Computed values

According to HSE06 hybrid DFT, Ga₂Al₄AsP₅ [P3m1] has a calculated E_gap of 2.10 eV.
According to DFT (PBEsol), Sc₄ZnCdGa₂ [P4/mmm] has a calculated E_gap of 0.00 eV.
According to PBEsol+SOC, MoCoSi [Pnma] has a calculated E_gap of 0.00 eV.
According to HSE06 hybrid DFT, MnPt₃Ni₁₂ [P4/mmm] (at the lattice parameters of MnCo₃Ni₁₂) has a calculated E_gap of 0.00 eV.
At the TM level, In₄AlAsSb₄ [R3m] ((0001)-plane biaxial strain: -1.5%) shows a calculated E_gap of 0.00 eV.
According to HSE06 hybrid DFT, Al2GeTe [I-42d] (at 4 GPa) has a calculated E_gap of 1.53 eV.
According to HSE06+D3, TlGaSSe [P63mc] (+3.6% uniaxial strain along [11-20]) has a calculated E_gap of 0.76 eV.
At the HSE06 hybrid DFT level, RhPdIn₂ [P4/mmm] (P4/mmm site ordering, fraction of unlike pairs = 33%) shows a calculated E_gap of 0.00 eV.